Calculated properties

aqueous conversion of [Sn(C6H5O2)(H2O)2]⁺ (seesaw, singlet, ligand bound by 1 phenolic O and 1 phenolic OH, protonated at coordinated phenolic O) to [Sn(C6H5O2)(H2O)3]⁺ (seesaw, singlet, ligand bound by 1 phenolic O, protonated at phenolic O), balanced by liquid water; ligand, in any protonation state: catecholate / ωB97M-V/SMD//B3LYP-D4 with 12 explicit outer waters and a learned potential's vibrations (remark: not checked against measurements; unsure by about 10 kJ/mol) / ΔG° at 25 °C 18.0 kJ mol⁻¹
the aqueous conversion of [Ce(H2PO4)2(H2O)6]⁺ (square antiprismatic, doublet, ligand bound by 2 phosphoryl O, protonated at phosphoryl O ×4) to [Ce(H2PO4)2(H2O)5]⁺ (capped trigonal prismatic, doublet, ligand bound by 2 phosphoryl O, protonated at phosphoryl O ×4), balanced by liquid water; ligand, in any protonation state: phosphate / LC-ωPBE-D3(BJ)/SMD//B3LYP-D4 with no outer waters (remark: not checked against measurements) / ΔG° at 25 °C 6.0 kJ mol⁻¹
aqueous conversion of [Ca(C2HO4)(H2O)6]⁺ (dodecahedral, singlet, ligand bound by 2 carboxyl O, protonated at carboxyl O) to [Ca(C2HO4)(H2O)7]⁺ (dodecahedral, singlet, ligand bound by 1 carboxyl O, protonated at carboxyl O), balanced by liquid water; ligand, in any protonation state: oxalate / LC-ωPBE-D3(BJ)/SMD//B3LYP-D4 with no outer waters (remark: not checked against measurements) / ΔG° at 25 °C 14.7 kJ mol⁻¹
aqueous conversion of [Hf(HPO4)(OH)(H2O)4]⁺ (pentagonal bipyramidal, singlet, ligand bound by 2 phosphoryl O, protonated at phosphoryl O) to [Hf(H2PO4)(OH)2(H2O)4]⁺ (pentagonal bipyramidal, singlet, ligand bound by 1 phosphoryl O, protonated at phosphoryl O ×2), balanced by liquid water; ligand, in any protonation state: phosphate / ωB97M-V/SMD//B3LYP-D4 with no outer waters (remark: not checked against measurements) / ΔG° at 25 °C 14.6 kJ mol⁻¹
the aqueous conversion of [Ce(O2)(H2O)7]²⁺ (distorted tricapped trigonal prismatic, singlet, ligand bound by 2 O) to [Ce(O2)(H2O)6]²⁺ (dodecahedral, singlet, ligand bound by 2 O), balanced by liquid water; ligand, in any protonation state: peroxide / r²SCAN-D4/SMD//B3LYP-D4 with no outer waters (remark: not checked against measurements) / ΔG° at 25 °C -1.6 kJ mol⁻¹
aqueous conversion of [Cu(C2H3O3)(H2O)] (distorted T-shaped, singlet, ligand bound by 1 alcohol OH and 1 carboxyl O, protonated at coordinated alcohol O) to [Cu(C2H3O3)(H2O)2] (T-shaped, singlet, ligand bound by 1 carboxyl O, protonated at alcohol O), balanced by liquid water; ligand, in any protonation state: glycolate / ωB97M-V/SMD//B3LYP-D4 with no outer waters (remark: not checked against measurements) / ΔG° at 25 °C 1.0 kJ mol⁻¹
aqueous conversion of [Cd(C4H4O6)(OH)(H2O)2]⁻ (octahedral, singlet, ligand bound by 2 alcohol OH and 1 carboxyl O, protonated at coordinated alcohol O ×2) to [Cd(C4H3O6)(H2O)4]⁻ (octahedral, singlet, ligand bound by 1 alcohol O and 1 carboxyl O, protonated at alcohol O), balanced by liquid water; ligand, in any protonation state: L-tartrate / ωB97M-V/SMD//B3LYP-D4 with 12 explicit outer waters and a learned potential's vibrations (remark: not checked against measurements; unsure by about 10 kJ/mol) / ΔG° at 25 °C 9.0 kJ mol⁻¹
the aqueous conversion of [TeO(C2H5NO2)(OH)2] (seesaw, singlet, ligand bound by 1 carboxyl O, protonated at amine N) to [Te(C2H5NO2)(OH)4] (square pyramidal, singlet, ligand bound by 1 carboxyl O, protonated at amine N), balanced by liquid water; ligand, in any protonation state: glycinate / r²SCAN-D4/SMD//B3LYP-D4 with no outer waters (remark: not checked against measurements) / ΔG° at 25 °C 23.4 kJ mol⁻¹
the aqueous conversion of [Au(C3H2O4)(OH)(H2O)] (square planar, singlet, ligand bound by 2 carboxyl O) to [Au(C3H3O4)(OH)2(H2O)] (square planar, singlet, ligand bound by 1 carboxyl O, protonated at carboxyl O), balanced by liquid water; ligand, in any protonation state: malonate / r²SCAN-D4/SMD//B3LYP-D4 with no outer waters (remark: not checked against measurements) / ΔG° at 25 °C 4.4 kJ mol⁻¹
aqueous conversion of [LaBr(H2O)7]²⁺ (dodecahedral, singlet) to [LaBr(H2O)8]²⁺ (capped square antiprismatic, singlet), water in the balanced reaction taken as liquid / ωB97M-V/SMD//B3LYP-D4 with 12 explicit outer waters and a learned potential's vibrations (remark: not checked against measurements; unsure by about 10 kJ/mol; a species often fell apart among outer waters) / ΔG° at 25 °C 15.0 kJ mol⁻¹
aqueous conversion of [Hf(C5H9NO2)(OH)4(H2O)] (octahedral, singlet, ligand bound by 1 carboxyl O, protonated at amine N) to [Hf(C5H8NO2)(OH)3(H2O)2] (pentagonal bipyramidal, singlet, ligand bound by 1 amine N and 1 carboxyl O), balanced by liquid water; ligand, in any protonation state: L-prolinate / r²SCAN-D4/SMD//B3LYP-D4 with no outer waters (remark: not checked against measurements) / ΔG° at 25 °C 21.0 kJ mol⁻¹
the aqueous conversion of [Sr(C5H7O2)(OH)(H2O)5] (distorted dodecahedral, singlet, ligand bound by 2 carbonyl O) to [Sr(C5H7O2)(OH)(H2O)4] (capped trigonal prismatic, singlet, ligand bound by 2 carbonyl O), balanced by liquid water; ligand, in any protonation state: acetylacetonate / LC-ωPBE-D3(BJ)/SMD//B3LYP-D4 with no outer waters (remark: not checked against measurements) / ΔG° at 25 °C -5.0 kJ mol⁻¹